{"compound": "non-crystalline TiSi2O6", "system": "reaction Ti-O + H2O → Ti-OH + H-O of one molecule with one Ti-O bond, one representative site: d(Ti–O) = 1.8 Å, ∠Ti–O–Si = 123°, attacked Ti neighbors 5 O, leaving O neighbors 1 Si + 1 Ti", "method": "r2SCAN+rVV10", "remark": "this method missed its lab check on reaction energies; a learned potential made the glass; other bonds change too; the search is unsure in glasses with a metal; the attacked bond doesn't fully break", "E(product) − E(empty glass) − E(free molecule) [eV]": -0.15}
{"compound": "CH3N(C)CH2CH2N* dissociation into CH3NCH2CH2N* and C* on the Al/Ni-terminated NiAl(110) surface", "method": "optB88-vdW//rev-vdW-DF2", "remark": "not checked against measurements", "ΔE_rxn (species adsorbed separately) [eV]": 0.05}
{"compound": "the reaction Rh(CH3C(CH2)CH3)(CO)2* → Rh(CO)2* + CH3C(CH2)CH3* on Al/Rh-terminated RhAl(110)", "method": "RPBE//rev-vdW-DF2", "remark": "this method puts whole depositions too far uphill", "ΔE_rxn (species adsorbed separately) [eV]": 0.18}
{"compound": "amorphous SiO2 surface bearing 4.1 OH groups per nm²", "system": "reaction MoF6 → MoF5* + F* at a full inhibitor layer of butylphosphonic acid (bound by BuPO3H2 + OH* → PC4H10O3* + H2O; 3.4 per nm²), less one molecule per cell,, surface cell area 1.45 nm²", "method": "rev-vdW-DF2//r2SCAN+rVV10", "remark": "not checked against measurements; one patch of a glass that a learned potential made; the slab has a lower form", "ΔE_rxn (separated reactants → adsorbed products) [eV]": 0.11}
{"compound": "the reaction NiCp(NO)* → Ni(Cp)* + NO* on Ni(111)", "method": "optB88-vdW//rev-vdW-DF2", "remark": "this method puts whole depositions too far uphill", "ΔE_rxn (species adsorbed separately) [eV]": -0.25}
{"compound": "step in which adsorbed Ta(CH3)3Cl2 and adsorbed AlI2 react to give adsorbed Ta(CH3)3Cl and adsorbed AlClI2 on Al-terminated Al3Ta(110)", "method": "optB88-vdW//rev-vdW-DF2", "remark": "this method puts whole depositions too far uphill; an adsorbed state has a lower form, perhaps behind a barrier", "ΔE_rxn (species adsorbed separately) [eV]": -2.05}
{"compound": "MoO2(NH2)* decomposition to MoO(NH2)* + O* over Mo/N-terminated β-Mo2N(001)", "method": "optB88-vdW//rev-vdW-DF2", "remark": "this method puts whole depositions too far uphill", "ΔE_rxn (species adsorbed separately) [eV]": 0.33}
{"compound": "surface reaction CHCC_ads → CH_ads + C2_ads over Mo(110)", "method": "RPBE//rev-vdW-DF2", "remark": "not checked against measurements", "ΔE_rxn (species adsorbed separately) [eV]": -0.89}
{"compound": "MoO(OH)* → MoO* + OH* on Si-terminated tetragonal MoSi2(112)", "method": "rev-vdW-DF2", "remark": "this method puts whole depositions too far uphill", "ΔE_rxn (species adsorbed separately) [eV]": -0.29}
{"compound": "the reaction Ti(CH3)Br3* → TiBr3* + CH3* on Al-terminated γ-TiAl(110)", "method": "rev-vdW-DF2", "remark": "this method puts whole depositions too far uphill", "ΔE_rxn (species adsorbed separately) [eV]": 0.34}
{"compound": "reaction Sc(cyclo[CCHCHCHCH])Cp2* → ScCp2* + cyclo[CCHCHCHCH]* on Al/Sc-terminated Al3Sc(111)", "method": "RPBE//rev-vdW-DF2", "remark": "this method puts whole depositions too far uphill; the surface itself rearranges", "ΔE_rxn (species adsorbed separately) [eV]": 0.07}
{"compound": "bare (0001) face of ruthenium", "system": "reaction [C4H9S]* + AlMe2(OiPr) → Me* + [C4H9S]AlMe(OiPr)* (AlMe2(OiPr) = isopropoxodimethylaluminium) at a full inhibitor layer of butanethiol (bound by BuSH → C4H9S* + ½ H2; 5.7 per nm²), less one molecule per cell,, surface cell area 1.57 nm²", "method": "rev-vdW-DF2//r2SCAN+rVV10", "remark": "not checked against measurements; the separated products may be too high", "ΔE_r for non-interacting reactants going to non-interacting products [eV]": 1.08}
{"compound": "amorphous TiO2 surface bearing 4.1 OH groups per nm²", "system": "reaction O-H* + RuO4 → O-RuO3(OH)*, surface cell area 1.46 nm²", "method": "optB88-vdW//r2SCAN+rVV10", "remark": "not checked against measurements; one patch of a glass that a learned potential made", "ΔE_rxn (separated reactants → adsorbed products) [eV]": 0.11}
{"compound": "bare Cu(111)", "system": "reaction C6H9* + H2 → hexyne + H* at a full inhibitor layer of 3-hexyne (bound by hexyne → C6H9* + ½ H2; 2.7 per nm²), 1.48 nm² cell", "method": "r2SCAN+rVV10", "remark": "this method missed its lab check on layers' densities and losses", "ΔE_rxn (separated reactants → adsorbed products) [eV]": -1.27, "ΔE_r for non-interacting reactants going to non-interacting products [eV]": 0.48, "byproduct desorption energy, E_des [eV]": 1.75}
{"compound": "the reaction tmeda* → CH3N(CH2)CH2CH2N(CH3)CH3* + H* on Co/Si-terminated CoSi(100)", "system": "tmeda: tetramethylethylenediamine", "method": "optB88-vdW//rev-vdW-DF2", "remark": "not checked against measurements", "ΔE_rxn (species adsorbed separately) [eV]": 0.31}
{"compound": "reaction Ir(cyclo[CCH2CH2CHCHCH2CH2CH])(EtCp)* → Ir(EtCp)* + cyclo[CCH2CH2CHCHCH2CH2CH]* on Ir(111)", "method": "rev-vdW-DF2", "remark": "this method puts whole depositions too far uphill", "ΔE_rxn (species adsorbed separately) [eV]": 0.03}
{"compound": "CH3NC(CH3)NC* + O* → CH2NC(CH3)NC* + OH* on Rh(111)", "method": "rev-vdW-DF2", "remark": "not checked against measurements", "ΔE_rxn (species adsorbed separately) [eV]": 0.09}
{"compound": "otherwise clean Si(001)-2×1 with one Sn atom substituted at the nearest equivalent top-layer site that is not bonded to the site", "system": "reaction Cl* + H* → HCl(g) (recombinative desorption) at the two atoms of one dimer (Si-Cl and Si-H), 2.36 nm² supercell", "method": "r2SCAN+rVV10", "remark": "not checked against measurements", "reaction energy to the separated products [eV]": 2.88}
{"compound": "reaction cyclo[CH(SiH)CHCHCHCH]* → (Cp)* + SiH* on Si-terminated NiSi2(111)", "method": "rev-vdW-DF2", "remark": "not checked against measurements", "ΔE_rxn (species adsorbed separately) [eV]": 0.23}
{"compound": "RuH2(PF3)3* dissociation to RuH(PF3)3* + H* over the Ru/Si-terminated CsCl-type RuSi(110) slab", "method": "RPBE//rev-vdW-DF2", "remark": "this method puts whole depositions too far uphill", "ΔE_rxn (species adsorbed separately) [eV]": -0.09}
{"compound": "reaction Al(C2H5)(EtCp)* → Al(C2H5)* + (EtCp)* on Al-terminated RuAl(100)", "method": "RPBE//rev-vdW-DF2", "remark": "this method puts whole depositions too far uphill", "ΔE_rxn (species adsorbed separately) [eV]": 0.08}
{"compound": "bond scission of adsorbed SiI3OH that gives SiI3* and OH* on the Si-terminated (110) surface of Mo3Si", "method": "rev-vdW-DF2", "remark": "not checked against measurements", "ΔE_rxn (species adsorbed separately) [eV]": 0.02}
{"compound": "amorphous HfO2 surface bearing 6.7 OH groups per nm²", "system": "reaction Hf(NMe2)4 → HfC8H24N4(H)* (in which the surface's O-H bond parts, with what it took from the surface in brackets; Hf(NMe2)4 = tetrakis(dimethylamido)hafnium) at a full inhibitor layer of butylphosphonic acid (bound by BuPO3H2 + OH* → PC4H10O3* + H2O; 3.3 per nm²), surface cell area 1.19 nm²", "method": "rev-vdW-DF2//r2SCAN+rVV10", "remark": "not checked against measurements; a product has no bond to the surface, and might desorb; one patch of a glass that a learned potential made", "ΔE_rxn (separated reactants → adsorbed products) [eV]": 0.35}
{"compound": "Si0.5Ge0.5(100)-(2×1), with one Cl on each dimer atom", "system": "etch step (*Ge)(*Si)SiCl2 + HCl(g) → (*Si)SiCl3 + *GeH (HCl breaking the Si-Ge back bond; once the site has reacted with 1 HCl), 1.22 nm² cell", "method": "r2SCAN+rVV10", "remark": "not checked against measurements; includes the strain of a crowded layer; one random arrangement of the alloy; other bonds change too", "ΔE from the separated reactants to the product [eV]": 0.68}